Simulation summary

Formula & Space group & Functional & Remark & Energy of mixing ΔE_mix (reference states: Pt₃TeS₅ and Pt₃TeSe₅, both in space group Cm) [meV per atom] \\
\hline
Pt₃TeSe₂S₃ & Cm & HSE06+D3(BJ) & doubtful: it includes the strain energy of another functional's geometry & -2.554 \\